Calculated properties

Calculations on interfacial N in the Ir(111)/SiO$_{2}$(0001) coincidence interface (crystalline SiO$_{2}$, α-quartz structure, O-terminated) (one solute atom per 0.83 nm², matched at 13:4 surface cells, rotated by 13.9°, SiO2 strained by -0.4% and -0.4%) with RPBE (remark: the same calculation in r2SCAN missed its lab check; an idealized interface, with no sites tried inside the SiO2; the partner has distorted; the fracture surfaces are metastable; the bare oxygen-rich face may have a lower form) yield a Rice-Wang strengthening energy per solute atom (positive = strengthening, negative = embrittling), solute remaining on the Ir surface of -1.24 eV. Calculations on N at the coincidence interface of Mo(110) with Ti-terminated TiN(111) (one solute atom per 0.98 nm², matched at 14:13 surface cells, rotated by 0.8°, TiN strained by 0.2% and -2.7%) with r2SCAN (remark: this method missed its lab check; an idealized interface, with no sites tried inside the TiN) yield a Rice-Wang strengthening energy per solute atom (positive = strengthening, negative = embrittling), solute remaining on the Mo surface of 0.33 eV and a ΔW$_{sep}$ per unit area, solute staying with the Mo slab on separation of 0.05 J m⁻².